DFT results

Al1 Cl6 Sc1 (R3)
functional: r2SCAN+D3(BJ)
atomic volume: 23.8 Å3/atom

Ge3 O8 Si1 (P2/m)
functional: GGA-PBEsol
atomic volume: 9.0 Å3/atom

LiBa4B3N6 (Im-3m)
functional: PET-OMAD-S (machine-learned potential)
atomic volume: 16.9 Å3/atom

Co1 Ni2 Si4 V2 (I4mm)
functional: MACE-MPA-0 (machine-learned potential)
atomic volume: 13.7 Å3/atom

In1 Ir8 (I4/mmm)
functional: r²SCAN
atomic volume: 14.8 Å3/atom

Ag3 As2 Rb3 (R-3m)
functional: PET-MAD-S 1.6+D3(BJ) (machine-learned potential)
atomic volume: 29.1 Å3/atom

Ir2 Pt1 Sc4 (R-3m)
functional: r²SCAN
atomic volume: 18.9 Å3/atom

Au1 La2 Rh2 (P4/mbm)
functional: r²SCAN
atomic volume: 22.3 Å3/atom